DFT results

Formula  System  Theory  Remark  ΔETS (vs. separated reactants) [eV]  Activation energy Ea referenced to the adsorbed state [eV]  Energy of the adsorbed products relative to the separated reactants [eV]  Overall reaction energy, separated reactants to separated products [eV]
a-SiO2 with an OH site density of 4.1 sites/nm²  reaction O-[C4H12NSi]* + Hf(NMe2)4 → O-Hf(NMe2)3* + [C4H12NSi]NMe2 (Hf(NMe2)4 = tetrakis(dimethylamido)hafnium) at a full inhibitor layer of bis(dimethylamino)dimethylsilane (bound by SiMe2(NMe2)2 + H* → SiC4H12N* + C2H7N; 2.1 per nm²), cell footprint 1.45 nm²  ωB97M-V//r²SCAN+rVV10  not checked against measurements; one patch of a glass that a learned potential made; the slab has a lower form  0.86  1.71  -0.48  -0.46